Relaxed structures from a DFT study of a C vacancy near the interface of SiO2 on 4H-SiC(1-100)

They can include metastable forms and reference structures, such as a clean host or a free molecule. Learned potentials proposed many of the starting structures, and made any amorphous part.

A periodic cell (C79H4O69Si112, charge -1, net moment 1 μB), relaxed in r2SCAN:
264
Lattice="12.3112 0 0 0 10.0772 0 -0.1149 0.7693 25.09" pbc="T T T"
Si 7.634 5.157 0.187
Si 4.542 5.268 0.172
C 7.772 7.062 0.207
C 1.503 7.175 0.239
C 4.619 7.182 0.153
H 3.049 10.022 0.173
Si 10.761 5.133 0.348
Si 1.492 5.284 0.313
C 10.753 7.026 0.372
C 6.086 4.566 1.048
Si 6.106 2.681 1.135
Si 3.039 2.774 1.121
C 9.164 4.529 1.121
Si 3.069 7.754 1.134
Si 6.175 7.762 1.061
Si -0.005 2.641 1.155
Si 9.194 2.685 1.222
C 0.002 4.527 1.167
C 3.049 4.668 1.179
Si 9.225 7.747 1.204
Si 12.293 7.751 1.187
C 3.055 9.622 1.196
C 6.177 9.645 1.159
C 9.203 9.641 1.178
C 12.245 9.629 1.191
Si 1.511 0.187 2.042
Si 4.604 0.195 2.026
C 1.54 2.079 2.024
C 4.562 2.093 2.002
Si 7.675 0.176 2.094
Si 10.733 0.174 2.098
C 7.641 2.073 2.059
C 10.753 2.069 2.062
Si 3.06 5.242 2.949
Si 6.123 5.205 2.879
Si 9.192 5.197 2.918
Si 12.296 5.189 2.947
C -0.012 7.091 2.941
C 3.068 7.13 2.917
C 6.162 7.104 2.856
C 9.22 7.095 2.949
Si 1.522 2.702 3.813
Si 4.581 2.702 3.802
Si 7.659 2.69 3.824
Si 10.748 2.688 3.829
C 1.528 4.59 3.833
C 4.598 4.592 3.808
C 7.654 4.579 3.796
C 10.741 4.576 3.804
Si 1.526 7.74 3.826
Si 4.617 7.743 3.79
Si 7.679 7.717 3.825
Si 10.761 7.717 3.844
C 1.511 9.629 3.817
C 4.605 9.633 3.804
C 7.676 9.605 3.846
C 10.747 9.605 3.85
Si -0.023 0.181 4.722
Si 3.056 0.181 4.701
Si 6.135 0.175 4.714
Si 9.211 0.151 4.741
C 9.2 2.047 4.693
C -0.02 2.077 4.697
C 3.052 2.077 4.697
C 6.12 2.069 4.69
Si 1.516 5.221 5.618
Si 4.605 5.22 5.594
Si 7.681 5.206 5.597
Si 10.75 5.204 5.595
C 1.528 7.115 5.604
C 4.613 7.118 5.576
C 7.686 7.096 5.599
C 10.768 7.096 5.608
C 9.219 4.559 6.449
Si 3.044 2.708 6.475
Si 6.134 2.693 6.466
Si 9.211 2.681 6.464
Si 12.27 2.706 6.479
C -0.027 4.595 6.487
C 3.064 4.598 6.498
C 6.137 4.58 6.471
Si -0.012 7.745 6.501
Si 3.07 7.743 6.485
Si 6.153 7.733 6.482
Si 9.236 7.68 6.527
C -0.02 9.626 6.488
C 3.052 9.633 6.478
C 6.138 9.621 6.483
C 9.218 9.585 6.511
C 10.741 2.045 7.339
C 4.589 2.076 7.327
C 1.494 2.091 7.352
C 7.669 2.062 7.356
Si 7.684 10.241 7.38
Si 10.753 10.249 7.389
Si 1.508 10.275 7.374
Si 4.596 10.258 7.357
Si 6.162 5.216 8.247
C 6.169 7.107 8.25
Si 9.385 4.963 8.326
Si 3.058 5.239 8.287
Si 12.24 5.287 8.296
C 9.282 7.008 8.307
C 3.077 7.134 8.273
C -0.003 7.17 8.285
Si 1.45 2.738 9.119
Si 4.583 2.711 9.082
Si 7.644 2.697 9.137
Si 10.556 2.845 9.062
C 7.68 4.573 9.126
Si 4.642 7.735 9.144
C 4.597 9.62 9.124
C 7.693 9.601 9.146
C 1.487 4.619 9.155
C 4.621 4.601 9.168
Si 7.725 7.696 9.16
Si 10.754 7.742 9.209
Si 1.528 7.78 9.158
C 10.749 9.644 9.173
C 1.494 9.673 9.161
C 3.027 2.073 9.908
C 6.088 2.059 9.963
C 9.146 2.063 10.047
Si 3.057 10.253 10.008
Si 6.136 10.253 9.996
C 12.21 2.217 10.057
Si 9.214 10.274 10.054
Si 12.252 10.342 10.063
Si 7.681 5.234 10.866
Si 1.479 5.265 10.926
C 4.675 7.126 10.931
C 1.526 7.158 10.935
Si 4.66 5.231 10.984
Si 10.743 5.307 11.044
C 7.699 7.134 10.958
C 10.734 7.21 11.04
Si 3.03 2.728 11.604
Si 6.067 2.686 11.713
C 3.039 4.615 11.749
Si 9.21 2.722 11.8
C 9.143 4.599 11.829
Si 3.119 7.718 11.773
Si -0.015 7.815 11.823
Si 6.187 7.807 11.834
C 3.075 9.591 11.795
C 6.143 9.681 11.77
Si -0.035 2.81 11.906
C 6.212 4.558 11.865
Si 9.194 7.834 11.897
C -0.015 9.685 11.87
C 9.222 9.708 11.852
C -0.014 4.694 11.98
C 1.601 2.083 12.629
C 4.508 2.106 12.588
C 7.6 2.132 12.643
Si 4.594 10.293 12.65
C 10.734 2.119 12.716
Si 1.568 10.264 12.677
Si 7.653 10.346 12.677
Si 10.761 10.327 12.785
O 8.678 4.941 13.222
O 3.298 6.952 13.233
O -0.016 7.166 13.336
Si 7.135 4.449 13.542
Si 2.999 5.36 13.458
O 6.385 7.501 13.47
O 8.982 7.575 13.533
Si 0.113 5.561 13.637
H 10.665 2.515 13.739
O 2.109 2.566 13.937
O 7.27 2.832 13.903
Si 3.757 2.795 14.115
H 4.625 9.839 14.057
O 1.59 5.299 14.243
O 7.606 9.732 14.197
O 1.711 9.761 14.219
O 4.012 4.418 14.33
Si 7.655 8.102 14.338
O 10.818 9.854 14.363
O 11.398 5.159 14.824
O 6.619 5.124 14.886
O 4.178 2.094 15.489
O 2.784 7.775 15.735
Si 1.747 9.031 15.653
O 7.64 7.823 15.938
Si 11.176 9.434 15.885
O 0.227 8.547 15.966
O 11.016 3.13 16.449
Si 11.325 4.721 16.371
Si 6.086 5.178 16.397
O 5.057 6.433 16.469
O 9.949 8.692 16.606
O 11.496 0.641 16.8
Si 3.971 7.554 16.827
O 2.263 10.122 16.755
Si 4.174 2.86 16.913
O 5.464 3.802 16.983
O 2.933 3.886 17.078
O 10.1 5.473 17.094
O 4.61 9.053 17.102
O 0.428 4.962 17.169
Si 8.498 8.365 17.238
O 7.389 5.293 17.303
Si 11.685 2.061 17.463
O 0.924 2.447 17.717
Si 3.568 10.174 17.724
Si 1.52 3.951 17.836
O 4.146 1.599 17.94
Si 8.78 5.553 18.024
O 7.769 9.654 17.961
O 3.23 7.13 18.213
O 8.668 7.165 18.355
O 11.019 2.167 18.927
O 8.889 4.38 19.163
O 3.173 9.616 19.199
O 1.82 4.345 19.375
Si 8.016 10.213 19.497
Si 3.327 8.034 19.556
O 9.59 9.801 19.619
O 7.887 1.796 19.783
O 4.814 7.79 20.134
Si 8.558 3.257 20.32
O 11.696 8.167 20.348
Si 11.278 2.173 20.527
O 2.087 7.617 20.479
O 7.013 9.322 20.472
Si 10.673 9.383 20.741
Si 1.211 4.346 20.87
O 11.538 0.652 21.035
O 0.2 3.091 21.009
O 9.903 2.798 21.105
O 0.391 5.742 21.059
Si 0.611 7.35 21.073
Si 6.108 8.07 21.059
O 6.932 6.676 21.224
O 7.775 4.181 21.439
O 2.443 4.144 21.938
O 9.678 8.983 21.943
Si 7.798 5.653 22.157
O 9.24 6.432 22.335
O 5.49 8.331 22.524
O 0.617 7.897 22.58
Si 9.378 7.894 23.067
O 2.942 8.954 23.113
Si 2.753 4.504 23.488
Si 4.48 8.917 23.618
O 4.105 5.413 23.745
O 7.313 5.474 23.706
Si 1.413 8.784 23.652
O 0.777 10.299 23.683
O 4.973 10.483 23.735
O 7.653 0.888 23.857
O 10.501 0.861 23.887
O 1.468 5.42 23.898
O 8.001 8.236 23.901
H 10.702 5.492 24.025
O 10.655 8.122 24.043
Si 11.99 1.029 24.566
Si 6.178 1.105 24.558
Si 9.077 1.194 24.602
O 2.868 3.255 24.559
O 5.963 2.716 24.741
O -0.084 2.648 24.76
O 9.085 2.817 24.807

A periodic cell (C79H4O69Si112), relaxed in r2SCAN:
264
Lattice="12.3112 0 0 0 10.0772 0 -0.1149 0.7693 25.09" pbc="T T T"
Si 7.615 5.157 0.189
Si 4.515 5.27 0.184
C 7.755 7.061 0.208
C 1.481 7.171 0.24
C 4.595 7.182 0.161
H 3.022 10.018 0.178
Si 1.467 5.281 0.322
Si 10.743 5.131 0.357
C 10.737 7.023 0.379
C 6.062 4.566 1.05
Si 6.082 2.681 1.132
Si 3.014 2.773 1.131
C 9.145 4.528 1.131
Si 3.045 7.752 1.135
Si 6.154 7.762 1.057
Si 12.286 2.639 1.163
Si 9.175 2.684 1.224
C 12.292 4.525 1.186
C 3.018 4.667 1.2
Si 9.207 7.746 1.203
Si 12.275 7.748 1.191
C 3.031 9.621 1.203
C 6.156 9.644 1.16
C 9.184 9.64 1.181
C 12.226 9.627 1.198
Si 1.489 0.185 2.049
Si 4.582 0.194 2.024
C 1.517 2.079 2.041
C 4.54 2.092 2.007
Si 7.654 0.175 2.088
Si 10.714 0.172 2.099
C 7.618 2.071 2.057
C 10.733 2.067 2.072
Si 6.091 5.204 2.87
Si 9.17 5.197 2.921
C 3.041 7.129 2.927
C 6.138 7.103 2.857
Si 3.024 5.242 2.967
Si 12.27 5.188 2.961
C 9.201 7.093 2.954
C 12.279 7.089 2.951
Si 1.498 2.7 3.827
Si 4.555 2.7 3.8
Si 7.631 2.687 3.813
Si 10.728 2.686 3.834
C 4.568 4.59 3.811
C 7.622 4.576 3.785
C 10.719 4.574 3.827
Si 1.503 7.737 3.836
Si 4.593 7.743 3.787
Si 7.655 7.717 3.815
Si 10.742 7.715 3.844
C 1.489 9.627 3.829
C 4.582 9.631 3.806
C 7.653 9.603 3.844
C 1.485 4.589 3.88
C 10.729 9.604 3.857
Si 9.189 0.146 4.731
Si 3.036 0.179 4.703
Si 6.112 0.172 4.707
Si 12.269 0.178 4.729
C 9.175 2.041 4.687
C 3.03 2.075 4.707
C 6.096 2.066 4.687
C 12.268 2.079 4.718
Si 4.568 5.22 5.587
Si 7.628 5.206 5.564
Si 10.721 5.205 5.614
C 1.504 7.113 5.624
C 4.588 7.116 5.578
C 7.661 7.094 5.594
C 10.748 7.094 5.617
Si 1.473 5.223 5.672
Si 9.175 2.666 6.442
C 9.162 4.55 6.413
Si 3.025 2.704 6.479
Si 6.104 2.69 6.454
Si 12.251 2.704 6.498
C 3.036 4.595 6.516
C 6.099 4.578 6.459
Si 3.052 7.742 6.492
Si 6.13 7.732 6.475
Si 9.211 7.684 6.51
Si 12.279 7.736 6.514
C 3.035 9.631 6.485
C 6.118 9.619 6.48
C 9.197 9.582 6.508
C 12.274 9.62 6.501
C 12.212 4.598 6.609
C 10.711 2.037 7.328
C 4.571 2.074 7.332
C 7.643 2.056 7.343
C 1.477 2.088 7.366
Si 7.661 10.236 7.37
Si 10.733 10.236 7.383
Si 1.495 10.27 7.381
Si 4.58 10.256 7.358
Si 9.213 5.011 8.219
Si 6.115 5.218 8.224
C 6.155 7.107 8.246
Si 3.059 5.237 8.299
C 9.264 7.005 8.298
C 3.068 7.132 8.283
C -0.017 7.162 8.314
Si 12.255 5.296 8.473
Si 10.581 2.775 9.038
Si 1.463 2.729 9.131
Si 4.577 2.709 9.084
Si 7.621 2.684 9.115
C 7.627 4.564 9.086
Si 4.635 7.739 9.148
C 4.592 9.62 9.127
C 7.684 9.602 9.141
C 1.52 4.609 9.198
C 4.613 4.6 9.176
Si 7.704 7.703 9.156
Si 1.529 7.78 9.177
Si 10.745 7.75 9.211
C 10.742 9.641 9.17
C 1.492 9.67 9.169
C 3.032 2.069 9.921
C 6.086 2.059 9.965
C 9.151 2.063 10.002
Si 3.06 10.251 10.018
Si 6.13 10.253 9.997
Si 9.209 10.264 10.044
C 12.211 2.21 10.06
Si 12.255 10.331 10.07
Si 7.69 5.238 10.815
C 4.689 7.132 10.935
C 7.709 7.133 10.949
Si 4.686 5.239 10.99
Si 1.533 5.265 10.964
Si 10.909 5.356 10.973
C 1.546 7.159 10.954
C 10.75 7.22 11.043
Si 3.054 2.729 11.616
Si 6.086 2.693 11.716
C 9.211 4.57 11.65
Si 9.236 2.703 11.751
C 3.083 4.617 11.776
C 6.259 4.565 11.846
Si 3.141 7.727 11.789
Si 0.009 7.826 11.837
Si 6.198 7.815 11.838
C 3.089 9.597 11.803
C 6.157 9.69 11.769
C 9.232 9.71 11.845
Si -0.018 2.806 11.921
Si 9.196 7.832 11.904
C -0.003 9.692 11.878
C 0.026 4.694 12.003
C 1.621 2.088 12.636
C 4.533 2.112 12.596
C 7.639 2.146 12.616
C 10.741 2.121 12.707
Si 1.585 10.268 12.693
Si 4.611 10.299 12.659
Si 7.668 10.355 12.675
Si 10.772 10.326 12.794
O 8.801 4.973 13.053
O 3.332 6.961 13.244
O -0.01 7.169 13.342
Si 7.252 4.49 13.486
Si 3.038 5.371 13.483
O 6.394 7.521 13.47
O 8.981 7.587 13.536
H 10.64 2.525 13.724
Si 0.139 5.571 13.667
O 2.126 2.589 13.934
O 7.393 2.882 13.869
Si 3.778 2.803 14.124
H 4.643 9.841 14.063
O 1.727 9.759 14.225
O 7.617 9.753 14.195
O 4.052 4.424 14.346
O 1.622 5.314 14.252
Si 7.659 8.123 14.351
O 10.831 9.85 14.364
O 6.752 5.17 14.834
O 11.424 5.17 14.846
O 4.186 2.078 15.483
O 2.806 7.769 15.735
Si 1.774 9.03 15.666
O 7.651 7.846 15.944
Si 11.196 9.436 15.894
O 0.249 8.55 15.969
Si 6.151 5.185 16.338
Si 11.367 4.728 16.4
O 5.097 6.423 16.405
O 11.05 3.14 16.459
O 9.963 8.703 16.611
O 11.525 0.65 16.79
Si 4.014 7.541 16.808
O 2.308 10.124 16.751
Si 4.232 2.853 16.905
O 5.528 3.794 16.886
O 2.997 3.879 17.108
O 10.152 5.485 17.13
O 4.655 9.04 17.074
O 0.486 4.96 17.166
O 7.436 5.297 17.267
Si 8.512 8.377 17.251
Si 11.72 2.064 17.467
O 0.963 2.444 17.708
Si 3.626 10.166 17.71
Si 1.569 3.943 17.845
O 4.223 1.586 17.925
Si 8.807 5.559 18.03
O 7.774 9.661 17.97
O 3.292 7.11 18.2
O 8.68 7.17 18.358
O 11.052 2.161 18.928
O 8.888 4.384 19.166
O 3.223 9.604 19.179
O 1.845 4.333 19.386
Si 3.351 8.022 19.543
Si 8.016 10.218 19.508
O 9.591 9.808 19.627
O 7.887 1.8 19.788
O 4.823 7.774 20.155
Si 8.562 3.258 20.323
O 11.696 8.167 20.336
O 2.086 7.622 20.441
Si 11.288 2.169 20.532
O 7.014 9.325 20.481
Si 10.676 9.382 20.744
Si 1.217 4.343 20.872
O 11.542 0.649 21.046
O 0.207 3.089 21.016
O 0.4 5.742 21.045
O 9.911 2.797 21.099
Si 0.617 7.351 21.052
Si 6.115 8.071 21.074
O 6.945 6.681 21.238
O 7.781 4.178 21.446
O 2.439 4.143 21.95
O 9.684 8.972 21.946
Si 7.801 5.647 22.165
O 9.244 6.421 22.358
O 5.493 8.331 22.54
O 0.618 7.893 22.563
Si 9.381 7.889 23.072
O 2.928 8.948 23.115
Si 2.73 4.499 23.499
Si 1.397 8.779 23.646
Si 4.465 8.915 23.618
O 7.303 5.467 23.713
O 0.761 10.294 23.689
O 4.949 10.483 23.74
O 4.077 5.414 23.764
O 7.633 0.888 23.861
O 10.485 0.858 23.892
O 1.441 5.409 23.912
O 8.003 8.238 23.909
H 10.692 5.48 24.038
O 10.658 8.118 24.052
Si 11.974 1.026 24.568
Si 6.156 1.106 24.555
Si 9.059 1.192 24.602
O 2.845 3.252 24.574
O 5.939 2.716 24.742
O -0.101 2.645 24.772
O 9.071 2.815 24.812

A periodic cell (C79H4O69Si112), relaxed in r2SCAN:
264
Lattice="12.3112 0 0 0 10.0772 0 -0.1149 0.7693 25.09" pbc="T T T"
C 4.613 7.213 0.143
Si 7.627 5.186 0.175
Si 4.539 5.298 0.159
C 7.765 7.092 0.193
C 1.501 7.206 0.228
H 3.045 10.057 0.17
Si 10.759 5.166 0.331
Si 1.493 5.315 0.298
C 10.749 7.059 0.357
C 6.08 4.598 1.044
Si 6.168 7.795 1.045
Si -0.006 2.675 1.148
Si 6.104 2.715 1.135
Si 3.037 2.806 1.122
C 9.16 4.564 1.107
Si 3.065 7.787 1.12
Si 9.193 2.721 1.215
C 0.001 4.56 1.153
C 3.047 4.7 1.172
Si 9.22 7.783 1.183
Si 12.29 7.785 1.167
C 3.052 9.655 1.194
C 6.175 9.679 1.155
C 9.2 9.678 1.169
C 12.243 9.663 1.182
Si 1.506 0.22 2.036
Si 4.601 0.227 2.02
C 1.534 2.112 2.029
C 4.56 2.126 2.006
Si 7.674 0.215 2.083
Si 10.731 0.212 2.085
C 7.644 2.111 2.066
C 10.752 2.106 2.062
C 6.154 7.142 2.845
Si 6.114 5.242 2.863
Si 9.183 5.239 2.889
Si 12.296 5.228 2.921
Si 3.058 5.276 2.934
C 9.212 7.136 2.933
C 12.294 7.13 2.926
C 3.063 7.165 2.909
Si 1.517 2.734 3.816
Si 4.579 2.734 3.8
Si 7.662 2.733 3.828
Si 10.749 2.732 3.824
C 1.524 4.624 3.817
C 4.593 4.625 3.805
C 7.647 4.622 3.778
C 10.735 4.619 3.771
Si 1.52 7.777 3.811
Si 4.61 7.777 3.778
Si 7.671 7.765 3.799
Si 10.754 7.763 3.816
C 1.503 9.664 3.818
C 4.602 9.665 3.804
C 7.679 9.653 3.843
C 10.743 9.651 3.844
Si 3.052 0.208 4.697
Si 6.133 0.21 4.707
Si 9.215 0.217 4.731
Si 12.281 0.22 4.719
C 3.047 2.105 4.701
C 6.123 2.105 4.694
C 9.216 2.111 4.724
C 12.279 2.114 4.717
Si 10.742 5.254 5.533
Si 4.596 5.249 5.588
Si 1.516 5.258 5.586
Si 7.66 5.257 5.558
C 4.604 7.146 5.569
C 10.752 7.148 5.587
C 1.514 7.154 5.594
C 7.675 7.151 5.577
C 9.206 4.626 6.407
C 12.278 4.626 6.418
Si 3.042 2.724 6.475
Si 6.135 2.723 6.465
Si 9.22 2.746 6.507
Si 12.272 2.746 6.499
C 3.048 4.616 6.488
C 6.138 4.611 6.464
Si 3.061 7.763 6.477
Si 6.142 7.765 6.47
Si 9.219 7.79 6.471
Si 12.279 7.789 6.482
C 3.048 9.652 6.479
C 6.139 9.653 6.482
C 9.23 9.682 6.507
C 12.272 9.682 6.5
C 4.591 2.094 7.327
Si 10.754 0.251 7.439
C 1.493 2.102 7.366
C 7.676 2.102 7.365
Si 1.507 10.284 7.378
Si 4.593 10.275 7.355
Si 7.679 10.285 7.377
C 10.752 2.201 7.498
Si 9.36 5.297 8.144
Si 6.175 5.233 8.236
Si 12.119 5.293 8.155
C 6.155 7.122 8.239
C 9.219 7.169 8.241
Si 3.019 5.234 8.274
C 3.06 7.125 8.264
C -0.036 7.165 8.258
Si 1.465 2.707 9.14
Si 4.595 2.709 9.084
Si 7.692 2.715 9.139
C 1.372 4.597 9.136
C 7.788 4.604 9.098
Si 1.514 7.745 9.147
Si 4.626 7.729 9.14
Si 7.683 7.749 9.147
C 4.599 9.618 9.121
C 7.687 9.634 9.148
C 4.616 4.597 9.16
Si 10.737 7.75 9.177
C 1.501 9.634 9.157
C 10.759 9.644 9.198
Si 10.747 2.803 9.422
C 3.047 2.056 9.916
C 6.118 2.075 9.956
Si 3.06 10.229 10.008
Si 6.135 10.262 9.996
C 9.17 2.057 10.096
Si -0.02 10.26 10.106
Si 9.217 10.259 10.07
C 0.012 2.081 10.177
Si 1.456 5.216 10.918
Si 7.689 5.215 10.867
C 1.519 7.105 10.923
C 4.668 7.097 10.924
C 7.69 7.113 10.929
Si 4.648 5.203 10.977
C 10.721 7.039 10.954
Si 10.714 5.06 11.128
Si 3.032 2.681 11.625
Si 6.071 2.654 11.716
C 3.022 4.571 11.736
C 6.209 4.529 11.85
Si -0.033 7.71 11.797
Si 3.113 7.677 11.768
Si 6.181 7.777 11.826
C 3.077 9.548 11.788
C 9.231 9.648 11.849
C 6.141 9.652 11.761
Si 9.194 2.657 11.873
C 9.098 4.531 11.907
Si 9.191 7.76 11.865
C -0.024 9.581 11.888
Si 0.012 2.716 11.999
C -0.006 4.604 12.013
C 4.518 2.067 12.591
C 1.629 2.005 12.689
C 7.582 2.076 12.671
Si 1.571 10.176 12.697
Si 4.593 10.253 12.651
Si 7.648 10.287 12.686
C 10.741 2.046 12.761
Si 10.765 10.246 12.809
O 3.284 6.908 13.225
O 8.637 4.905 13.259
O 12.248 7.083 13.314
Si 2.99 5.316 13.453
O 6.395 7.455 13.453
O 8.989 7.51 13.5
Si 7.09 4.408 13.557
Si 0.104 5.496 13.661
H 10.676 2.415 13.795
O 7.229 2.789 13.915
O 2.148 2.466 13.988
Si 3.789 2.744 14.138
H 4.626 9.796 14.057
O 1.587 5.245 14.245
O 1.724 9.659 14.223
O 7.62 9.668 14.197
O 4.01 4.376 14.31
Si 7.672 8.038 14.332
O 10.823 9.774 14.379
O 11.387 5.097 14.836
O 6.555 5.084 14.885
O 4.256 2.072 15.506
Si 1.763 8.964 15.676
O 2.803 7.712 15.755
O 7.664 7.766 15.928
Si 11.189 9.377 15.912
O 0.239 8.488 15.987
Si 11.341 4.675 16.395
Si 6.099 5.137 16.427
O 11.022 3.087 16.463
O 5.085 6.398 16.522
O 9.959 8.643 16.626
O 2.279 10.079 16.748
O 11.512 0.599 16.802
Si 4.202 2.82 16.942
Si 3.983 7.508 16.863
O 5.482 3.774 17.042
O 2.949 3.833 17.08
O 10.145 5.452 17.132
O 4.616 9.009 17.127
O 0.458 4.917 17.154
O 7.455 5.229 17.247
Si 8.499 8.324 17.244
Si 11.695 2.018 17.476
O 0.935 2.403 17.728
Si 3.571 10.133 17.738
Si 1.537 3.906 17.844
O 4.155 1.554 17.956
Si 8.804 5.518 18.033
O 7.768 9.62 17.951
O 3.224 7.089 18.238
O 8.652 7.125 18.362
O 11.023 2.137 18.934
O 8.894 4.353 19.174
O 3.152 9.581 19.207
O 1.821 4.319 19.378
Si 8.02 10.192 19.486
Si 3.319 8.004 19.574
O 9.597 9.781 19.596
O 7.892 1.774 19.781
O 4.812 7.773 20.141
Si 8.56 3.232 20.331
O 11.689 8.141 20.345
Si 11.281 2.15 20.535
O 2.086 7.587 20.502
O 7.017 9.306 20.46
Si 10.672 9.366 20.727
Si 1.209 4.329 20.874
O 0.202 3.071 21.015
O 11.544 10.704 21.034
O 9.904 2.77 21.115
O 0.385 5.723 21.068
Si 0.603 7.331 21.081
Si 6.108 8.063 21.058
O 6.926 6.666 21.227
O 7.782 4.168 21.448
O 2.443 4.138 21.941
O 9.663 8.986 21.925
Si 7.796 5.646 22.155
O 9.233 6.434 22.341
O 5.492 8.35 22.52
O 0.607 7.906 22.58
Si 9.366 7.905 23.054
O 2.938 8.98 23.099
Si 2.754 4.519 23.483
Si 1.408 8.809 23.634
Si 4.477 8.945 23.602
O 4.106 5.431 23.74
O 7.303 5.482 23.705
O 0.773 10.324 23.673
O 4.971 10.511 23.729
O 7.649 0.92 23.851
O 10.499 0.893 23.879
O 1.473 5.443 23.89
O 7.99 8.26 23.888
H 10.703 5.519 24.011
O 10.643 8.149 24.03
Si 6.174 1.137 24.549
Si 11.989 1.06 24.553
Si 9.074 1.228 24.59
O 2.865 3.277 24.566
O 5.962 2.747 24.745
O -0.084 2.679 24.756
O 9.083 2.85 24.804
